Mg2HgZnTe4 (space group P3m1) was studied in PBEsol, where its reciprocal of the direction-averaged inverse hole effective mass equals 0.183 m₀, its Voigt–Reuss–Hill shear modulus equals 13.80 GPa, its aggregate Young's modulus Y (VRH) equals 37.14 GPa, its elastic tensor component C11 equals 59.53 GPa and its elastic tensor component C12 equals 31.58 GPa.

Within PBEsol, Na2CuGaF6 (space group C2/m) (on the lattice of Ag2CuGaF6) is found to have a calculated E_g^dir of 2.476 eV.

Within MS2, GaPO2S2 (space group P1, #1) (remark: doubtful: it includes the strain energy of another functional's geometry) is found to have an enthalpy of formation of -1.3 eV atom⁻¹.

Within HSE06, Hf5Zn (space group P-62m) is found to have a lowest zone-center optical phonon frequency (negative if imaginary) of 53.15 cm^-1.

Within r²SCAN, Ti3MgC (space group Pm-3m, #221) is found to have a ν_VRH of 0.198, a longitudinal wave speed c_L in a polycrystal of 8.484 km/s, a transverse wave speed c_T in a polycrystalline solid of 5.207 km/s and a θ_D^el of 688.4 K.

Within HSE06, YInSi2O7 (space group C2, #5) is found to have a calculated E_g of 5.5 eV.

Within r²SCAN, CuPt-type Ga2AsSb is found to have a cell parameter a of 4.178 Å, a c-axis lattice parameter of 20.48 Å, a density of 5.410 g/cm3, an average distance from each atom to its closest neighbor of 2.508 Å, a d_min(As–first shell) of 2.454 Å and a first-shell As bond distance (max.) of 2.529 Å.

FrAu2CuSe2 (space group C2/m, #12) was studied in DSH, where its calculated E_g^dir equals 3.358 eV.

Sc3ZnGa2 (space group P4/mmm) was studied in optB88-vdW (remark: doubtful: it includes the strain energy of another functional's geometry), where its enthalpy of formation equals -0.6 eV atom⁻¹.

PbSi4C2Ge3 (space group Imm2, #44) was studied in rMS-RPBEl, where its mean atomic volume equals 18 Å³/atom.

Hg3S2Te (space group P63mc) was studied in PET-OMAD-S (machine-learned potential), where its lowest zone-center optical phonon frequency (negative if imaginary) equals 11.34 cm^-1.

Within PET-OMat-S (machine-learned potential), Ti6Nb3NiPd2 (space group Cmmm, #65) is found to have a mean atomic volume of 16 Å³/atom.

LiNi4Sb (space group F-43m, #216) was studied in PBEsol, where its N(E) within ~0.2 eV of E_F equals 0.892 states/eV per atom, its Voigt–Reuss–Hill shear modulus equals 47.81 GPa, its aggregate Young's modulus Y (VRH) equals 129.4 GPa, its elastic tensor component C11 equals 191.8 GPa, its elastic tensor component C12 equals 124.2 GPa and its elastic tensor component C44 equals 60.28 GPa.

Within PET-MAD-S 1.6 (machine-learned potential), dihafnium sulfide (space group P-3m1, #164) is found to have a mean atomic volume of 19 Å³/atom.

RaPdI6 (space group R-3m, #166) was studied in PET-MAD-S 1.6 (machine-learned potential), where its Voigt–Reuss–Hill shear modulus equals 8.44 GPa, its aggregate Young's modulus Y (VRH) equals 22.03 GPa, its elastic tensor component C11 equals 25.49 GPa, its elastic tensor component C12 equals 10.91 GPa, its elastic tensor component C13 equals 15.73 GPa and its elastic tensor component C33 equals 40.72 GPa.

Within HSE06, Li2InGaSe4 (space group I-42m, #121) is found to have a mean atomic volume of 25 Å³/atom.

Nb2SiSb3 (space group P-4m2) was studied in HISS+SOC, where its calculated E_g equals 0.0 eV.

Within LDA, CdPbO3 (space group R-3, #148) is found to have a lowest zone-center optical phonon frequency (negative if imaginary) of 91.85 cm^-1.

CaZnPtGe2 (space group I-4m2, #119) was studied in PBEsol (remark: doubtful: the cell is unstable against strain in DFT), where its elastic tensor component C44 equals 6.48 GPa and its ν_VRH equals 0.412.

Rb3TlCl4 (space group I4/mmm, #139) (biaxial ε_∥ = +3%, (100) plane) was studied in PBEsol, where its calculated E_g^dir equals 3.714 eV.

BaLa2ZnSe5 (space group I4/mcm, #140) was studied in PBEsol, where its lowest zone-center optical phonon frequency (negative if imaginary) equals 55.17 cm^-1.

Within r²SCAN, Ca4Ga6O13 (space group I-43m) (remark: without LO-TO splitting) is found to have a top zone-centre optical mode of 753 cm^-1.

Within PET-MAD-S 1.6 (machine-learned potential), Mg3ZnO4 (space group P-6m2, #187) (at 1.5 GPa) is found to have a lattice thermal conductivity (κ_xx + κ_yy + κ_zz)/3 at 300 K of 33.95 W/m·K, a lattice contribution to the thermal conductivity normal to the c axis at 300 K of 29.12 W/m·K, a c-axis lattice thermal conductivity at 300 K of 43.62 W/m·K and a κ_l,avg (300 K, no isotope scattering) of 35.69 W/m·K.

Within MACE-MPA-0 (machine-learned potential), B5Bi2As2Sb (space group R3m, #160) is found to have an elastic tensor component C44 of 41.23 GPa, a ν_VRH of 0.311, a longitudinal wave speed c_L in a polycrystal of 4.928 km/s, a transverse wave speed c_T in a polycrystalline solid of 2.582 km/s and a θ_D^el of 332.5 K.

Within MACE-MPA-0 (machine-learned potential), Na2LaInTe4 (space group P2/m, #10) is found to have a lowest zone-center optical phonon frequency (negative if imaginary) of -51.08 cm^-1.

Within HSE06, Cs2ZnPbCl6 (space group Fm-3m, #225) is found to have a calculated E_g of 3.6 eV.

Cd5SSe3Te (space group R3m, #160) was studied in HSE06, where its lowest zone-center optical phonon frequency (negative if imaginary) equals 23.75 cm^-1.

LuIr2Al3 (space group P6/mmm, #191) was studied in MACE-MPA-0 (machine-learned potential), where its mean atomic volume equals 17 Å³/atom.

Within PBEsol, ZnPtSn (space group F-43m, #216) (remark: without LO-TO splitting) is found to have a top zone-centre optical mode of 165 cm^-1.

MnGaGe (space group P4/nmm) (+2.25% shear strain between [110] and [001]) was studied in HSE06, where its N(E) within ~0.2 eV of E_F equals 0.221 states/eV per atom, its degree of spin polarisation around E_F equals 2.37 %, its highest spin moment of any atom equals 4.022 μ_B, its strain energy per atom equals 1.221 meV/atom and its shear stress τ equals 0.979 GPa. Experiment gives unstrained MnGaGe (Cu2Sb type, P4/nmm) an ordered moment of 1.66 μB (for Mn, M(I) site).

Within r²SCAN, ZrTi5C6 (space group P4/mmm, #123) is found to have a N(E) within ~0.4 eV of E_F of 0.144 states/eV per atom.

Within r2SCAN+SOC, V4C3 (space group C2/m, #12) is found to have an enthalpy of formation of -0.6 eV atom⁻¹.